Simulation summary

Q: What does optB88-vdW give for W substituting for Y in Y2Si2O7 [P21/m] (1 in 8) (remark: doubtful: it includes the strain energy of another functional's geometry)?
A: The substitution energy E_sub is 8.41 eV.

Task: estimate the DFT (r2SCAN) result for Cd_La (site 2 of 2) in La2W2O9 [P-1] (1 in every 4 substituted).
Answer: substitution energy E_sub 9.18 eV

Q: What does DFT (PBEsol) give for Ge_Si (site 1 of 4) in TiSi4TaC6 [P3m1] (1 in every 16 substituted)?
A: The substitution energy E_sub is 1.23 eV.

Task: estimate the hybrid DFT (HSE06) result for Mg_Bi in Na2YBiTe4 [P2/m] (1 in every 4 substituted) (remark: doubtful: it includes the strain energy of another functional's geometry).
Answer: substitution energy E_sub -0.32 eV

Task: estimate the PET-MAD-S 1.6 (machine-learned potential) result for Cu_Pd in YPdZnGe2 [I-4m2] (1 in every 5 substituted).
Answer: substitution energy E_sub 0.94 eV

Q: What does DFT (PBEsol) give for Pb substituting for Sb in Zr6PtSb2 [P31m] (1 in 12)?
A: The substitution energy E_sub is 1.36 eV.

Task: estimate the r²SCAN+SOC result for W substituting for Hf in MgHfZrZn [P4mm] (1 in 8) (remark: doubtful: it includes the strain energy of another functional's geometry).
Answer: substitution energy E_sub 1.25 eV

Q: What does HSE06+D3(BJ) give for Sb_S (next to 1 Hf and 2 Zr) in ordered Hf0.25Zr0.75SSe [P3] (1 in every 12 substituted) (remark: doubtful: it includes the strain energy of another functional's geometry)?
A: The substitution energy E_sub is 3.52 eV.

Q: What does BEEF-vdW give for Cd_Zn in LaAuZnAs2 [P3m1] (1 in every 9 substituted) (remark: doubtful: it includes the strain energy of another functional's geometry)?
A: The substitution energy E_sub is 0.00 eV.

Q: What does DFT (PBEsol) give for Ni substituting for Au (site 2 of 3) in Y2Au4ZnGa3 [C222] (1 in 12)?
A: The substitution energy E_sub is 0.12 eV.

Task: estimate the WC result for Ga_Zn in La6Ru2Zn [C2/m] (1 in every 4 substituted) (remark: doubtful: it includes the strain energy of another functional's geometry).
Answer: substitution energy E_sub -0.69 eV

Q: What does hybrid DFT (HSE06) give for Ag substituting for Au in YNiAu [P21/c] (1 in 8)?
A: The substitution energy E_sub is 0.77 eV.

Task: estimate the BEEF-vdW result for Sb_Al in Al [I4/mmm] (1 in every 36 substituted).
Answer: substitution energy E_sub 1.14 eV

Q: What does r²SCAN+D3(BJ)+SOC give for Br_S (site 4 of 4) in Ta2NbWS8 [Pmm2] (1 in every 32 substituted) (remark: doubtful: it includes the strain energy of another functional's geometry)?
A: The substitution energy E_sub is -0.11 eV.

Task: estimate the hybrid DFT (HSE06) result for Te_Se (site 3 of 4) in Cd2ZnSSe2 [Pm] (1 in every 8 substituted).
Answer: substitution energy E_sub 0.59 eV

Task: estimate the DFT (PBEsol) result for Ba_Ti in TiO2-II (1 in every 16 substituted).
Answer: substitution energy E_sub 6.04 eV